{"compound": "Si–Si bond cleavage in the silicon cluster model SiH3-SiH3 by HF in water", "system": "no further explicit waters, etchant at 1 mol/L, direct path with no adduct", "method": "B3LYP-D4/C-PCM", "remark": "this method missed its lab check", "Gibbs energy rise at 25 °C (between the two points that set ωB97M-V's barrier) [kJ/mol]": 184.3}
{"compound": "the aqueous oxidation of the Si-Ge bond of SiH(GeH3)2-GeH3 (a cluster model of SiGe) by ClO⁻", "system": "3 further explicit waters, etchant at 1 mol/L, multistep oxidation", "method": "B3LYP-D4/C-PCM", "remark": "this method missed its lab check; only the oxidant's O transfer was searched, and its Cl transfer may be much faster; ωB97M-V's barriers for Ge and SiGe are far above those from measured etch rates", "Gibbs energy rise at 25 °C (between the two points that set ωB97M-V's barrier) [kJ/mol]": 59.7}